Calculated properties

r²SCAN on HSE06 geometries run on elemental silicon, Cr in an interstitial position complexed with a B substitutional, charge +1, spin 2, about Cs symmetry, nucleus: Cr with 1 B at 2.23 Å and 9 Si at 2.47 to 2.82 Å, part of the defect and with the most spin (remark: transition-metal guests' couplings missed their lab check; the orbital term is left out, and may be large; in a test radical the isotropic part was over 25% off the all-electron value) finished: A_iso(⁵³Cr) = 8.41 MHz, ⁵³Cr dipolar hyperfine coupling A_dip (A∥ = A_iso + 2A_dip) = 1.79 MHz
a mean-field microkinetic model on RPBE//rev-vdW-DF2 (worse than guessing on published processes) run on thermal ALD of IrAl on Al/Ir-terminated IrAl(110) from IrCp(CO)2, then Al(N(CH3)2)3, then H2, doses: 10 Pa for 2 s then 100 Pa for 10 s then 100 Pa for 10 s, with 5 s purges (remark: this model missed its lab check; the model has no sink for the precursor's carbon, so any that stays limits growth; no growth of IrAl, with solid C favoured; that may be false, as this functional puts deposition too far uphill; not yet steady) finished: net Al deposition per ALD cycle at 200 °C = 0.00 atoms/nm², net Ir deposition per ALD cycle at 200 °C = 0.13 atoms/nm²
r²SCAN + T-matrix and Boltzmann transport run on aluminium antimonide, O incorporated on the Sb sublattice, charge -1, O relaxed off the site, no free-carrier scattering, 1e20 defects/cm³ (remark: this method missed its lab check on dopants that give free carriers) finished: average defect scattering rate of 0.5 THz phonons from mass contrast alone = 0.048 ns⁻¹, average defect scattering rate of 1 THz phonons from mass contrast alone = 0.76 ns⁻¹, average defect scattering rate of 1.5 THz phonons from mass contrast alone = 4.5 ns⁻¹, average defect scattering rate of 2 THz phonons from mass contrast alone = 17 ns⁻¹, average defect scattering rate of 3 THz phonons from mass contrast alone = 78 ns⁻¹
LAK on r²SCAN geometries run on Sb-substituted 4H-SiC (P63mc, 2.08% of C atoms replaced, dopant density 1.0×10²¹ cm⁻³), periodic array of neutral dopants, site beside 4 Si (hexagonal), at the undoped r2SCAN lattice, site symmetry 3m, no spin-orbit coupling (remark: not checked against measurements; another form is close in energy, and other methods may prefer it) finished: EF relative to the CB edge (undoped host, equal number of excess electrons, jellium countercharge) = 0.326 eV
PBEsol run on zinc monoxide [No. 186], wurtzite structure, in shear on (10-10) along [0001], other stresses relaxed (remark: the same calculation in r2SCAN missed its lab check; in r2SCAN an instability sets in before the peak) finished: theoretical shear strength at the first true-stress peak = 11.1 GPa
CCSD(T)//ωB97X-D3(BJ) run on gas-phase electron-impact dissociative ionization e + PHCl₂ → PHCl⁺ + Cl + 2e (remark: not checked against measurements) finished: Eth (thermochemical, 0 K) = 12.32 eV
PBEsol run on Pca2₁ ZrO₂ with 12.5% Nb on cation sites and 6.25% N on anion sites, stress-free, one quasi-random Zr28Nb4O60N4 cell finished: direction-averaged clamped-strain static permittivity = 28.8, κ along the long axis a (static, fixed strain) = 24.4, low-frequency dielectric constant along [010], clamped cell = 31.2, εcc(0) at fixed strain, c being the polar axis = 30.9
transition-state theory on r²SCAN+rVV10 run on bare Ru(0001) surface, reaction Hf(NEtMe)4 → Hf(NEtMe)3* + NEtMe* (Hf(NEtMe)4 = tetrakis(ethylmethylamido)hafnium) at a full inhibitor layer of bis(dimethylamino)dimethylsilane (bound by SiMe2(NMe2)2 → SiC6H17N2* + ½ H2; 1.9 per nm²), less one molecule per cell,, 1.57 nm² cell, gas at 10 Pa (remark: not checked against measurements; an unconfirmed saddle; with estimated vibrations) finished: log₁₀ of the Arrhenius prefactor for the surface reaction starting from the adsorbed state, in s⁻¹, at 250 °C = 9.7, log10[k(250 °C)/s⁻¹] for the adsorbed precursor state reacting = -0.5
HSE06 run on α-aluminum(III) oxide [No. 167], C in an interstitial position, charge +3, spin 1/2, about C1 symmetry, nucleus: O with 1 C at 1.37 Å and 3 Al at 1.95 to 2.24 Å, 1.37 Å from the atom with the most spin (remark: a lower, rearranged state exists) finished: ¹⁷O HFC principal value Aii (lowest in magnitude) = -10.8 MHz, ¹⁷O HFC principal value Aii (second largest in magnitude) = -12.4 MHz, oxygen-17 hyperfine interaction tensor eigenvalue farthest from zero = -55.2 MHz, core-polarization contribution to the ¹⁷O isotropic hyperfine coupling constant = 9.54 MHz
B3LYP-D4/C-PCM with 12 explicit outer waters run on aqueous [Co(C₄H₄O₄)(H₂O)₅] complex, octahedral, quartet, ligand bound by 1 carboxyl O; ligand, in any protonation state: succinate finished: Co–O(ligand carboxyl) bond distance (mean) = 2.079 Å, mean Co–O(water) bond distance = 2.145 Å, count of donated hydrogen bonds to outer-sphere water = 7, number of solute–outer water hydrogen bonds with the solute as acceptor = 8
a collision-limit estimate on PBE0-D3(BJ) run on gas-phase reaction [AlH2(vinyl)]2 → 2 AlH2(vinyl) (remark: not checked against measurements) finished: log10 of the upper limit to the high-pressure-limit rate constant (s⁻¹) at 200 °C = 3.3, log10 of the upper limit to the high-pressure-limit rate constant (s⁻¹) at 300 °C = 6.1, log10 of the upper limit to the high-pressure-limit rate constant (s⁻¹) at 400 °C = 8.1
r²SCAN on r²SCAN+rVV10 geometries run on a-SiBCN containing 8 at.% H (Si₂₈B₂₄N₅₄C₈H₁₀ cell), one Kr atom (remark: not checked against measurements; the glass is a bond-switching model; in some cells counted from a lower form of the glass) finished: median migration energy Em of 5 model cells (deepest site to the peak of the lowest-barrier path across the glass) = 2.50 eV
r²SCAN+rVV10 run on Br-covered Al(111) at a coverage of 3.6 Br atoms/nm², starting from the clean surface, 0.83 nm² cell finished: mean Bader charge before modification of surface Al bonded to 1 Br of the added atoms = 0.01 e, Q_Bader (mean, after modification) of surface Al bonded to 1 added Br = 0.48 e, ⟨d(Al–Al)⟩ of the intact back bonds before modification for surface Al bonded to 1 of the added Br atoms = 2.833 Å, post-modification average Al–Al back-bond distance (unbroken bonds) at surface Al sites with 1 added Br = 2.874 Å
rev-vdW-DF2 run on H₂O* + I* → HI* + OH* on Co(0001) (remark: this method missed its lab check) finished: activation energy relative to the separately adsorbed reactants = 1.59 eV
r²SCAN run on a-InGaZnO₄ model prepared by cooling at 270 K/ps, Zn atom (bonded to 4 O; 4.00 Å from the defect) at an O vacancy holding two H (charge 0; as two H on metals; the missing O was bonded to 1 In, 1 Ga and 2 Zn; nearest metals Ga at 1.8 Å, Zn at 2.0 Å, In at 2.2 Å, Zn at 2.3 Å and In at 3.6 Å) (remark: such values missed their lab check; a learned potential made the glass) finished: C_Q(⁶⁷Zn) = 20.7 MHz, electric field gradient asymmetry parameter = 0.12
r²SCAN+rVV10 run on TiI4 adsorbed on bare NiSi(010), in the setting Pnma, whose b is the shortest axis, coverage 0.89 per nm², intact (remark: partly dissociated, with a bond stretched by over 18%; the thin slab distorts; the surface is metastable, as it has a lower form; at best metastable, as a reacted form is lower in r2SCAN+rVV10) finished: substrate deformation energy E_def,sub = 0.47 eV, adsorbate preparation energy = 4.29 eV, ΔE_int of the deformed adsorbate and slab = -7.69 eV, nonlocal vdW term of the adsorption energy = -1.00 eV, change in zero-point energy upon adsorption = 0.00 eV, highest harmonic wavenumber of the adsorbate = 236 cm^-1
r²SCAN run on amorphous ternary oxide containing indium and gallium in a mole ratio of 1 to 5, metal atom (of those within 4 Å) whose 1s level changes most at an O vacancy (charge +2) (remark: such values missed their lab check; a learned potential made the glass; some sites include a lasting rearrangement of the glass) finished: mean absolute ⁷¹Ga quadrupolar coupling constant C_Q over 6 sites where that atom is Ga = 22.5 MHz, lower end of the range of unsigned ⁷¹Ga quadrupole couplings C_Q at 6 such gallium sites = 10.5 MHz, ⁷¹Ga nuclear quadrupole coupling constant C_Q (largest absolute value, 6 sites with Ga in that position) = 34.6 MHz, 1σ scatter in the magnitude of C_Q(⁷¹Ga) over 6 sites occupied by Ga = 8.3 MHz
harmonic transition-state theory on RPBE//rev-vdW-DF2 run on the reaction MoO(OH)* → MoO* + OH* on Si-terminated Mo5Si3(110) (remark: only an estimate, as no saddle converged) finished: log10(k1/s⁻¹), forward step, T = 200 °C = 8.2, log10(k1/s⁻¹), forward step, T = 300 °C = 9.0, log10(k1/s⁻¹), forward step, T = 400 °C = 9.6, base-10 logarithm of the per-site reverse rate constant in s⁻¹ at 300 °C and unit coverages = 10.0
rev-vdW-DF2 run on the reaction AlHI* → AlI* + H* on Al-terminated γ-TiAl(110) (remark: this method missed its lab check; no saddle, as the path falls straight to the products) finished: ΔE_max of the proposed path vs. adsorbed reactant = 0.07 eV
rev-vdW-DF2 run on reaction Co(tmeda)Cl2* → CoCl2* + tmeda* on Co/Si-terminated CoSi(100), tmeda: tetramethylethylenediamine (remark: this method puts whole depositions too far uphill) finished: ΔEr (each adsorbed species calculated separately) = -0.19 eV
scalar-relativistic r²SCAN run on single gas-phase pair of neutral C and Cs atoms, lowest electronic state found finished: HOMO level at 0.15 Å separation = -2.43 eV, HOMO level at 0.2 Å separation = -2.49 eV, HOMO level at 0.25 Å separation = -2.58 eV, HOMO level at 0.3 Å separation = -2.79 eV, HOMO level at 0.35 Å separation = -3.19 eV, HOMO level at 0.4 Å separation = -3.34 eV
PBE0-D3(BJ)/SMD//B3LYP-D4 run on the aqueous cleavage of the Si-Ge bond of SiH3-GeH3 (a cluster model of SiGe) by OH⁻, 3 further explicit waters, etchant at 1 mol/L, associative path (remark: this method missed its lab check; the change with temperature is unreliable; ωB97M-V's barriers for Ge and SiGe are far above those from measured etch rates) finished: log10 of the Eyring rate constant per bond (s⁻¹) at 80 °C and 1 M etchant = 3.1
optB88-vdW on rev-vdW-DF2 geometries run on pristine Cu(100), ordered monolayer of the sulfonic acid C12H26O3S (R-SO3H → RSO3* + ½ H2, R = dodecyl), 5.26 molecules per nm², 2 per cell (remark: not checked against measurements; noisy by about 0.05 eV) finished: substrate work function before coating = 4.83 eV
r²SCAN+rVV10 run on wurtzite GaN co-doped with Ca (8.33% of cation sites) and Zr (8.33% of cation sites), (0001) film at -2% biaxial strain, one quasi-random Ga40Ca4Zr4N48 cell, single domain (remark: not checked against measurements) finished: C11 = 318 GPa, C12 = 155 GPa, C13 = 118 GPa, C33 = 335 GPa, C44 = 70 GPa